formula & system & method & remark & harmonic wavenumber of the band's lowest mode [cm-1] & harmonic wavenumber of the band's highest mode [cm-1] \\
\hline
clean Si(001)-(2×1) surface & band of the bend of SiH bonded to three Si (2 modes per cell) at the reacting site after the step Si2H6(g) → Si2H5* + H* (at neighbouring atoms of two dimers in one row (bare Si and bare Ge)), computational cell 2.4 nm² in area & r2SCAN+rVV10 & the product may have lower forms & 619 & 630 \\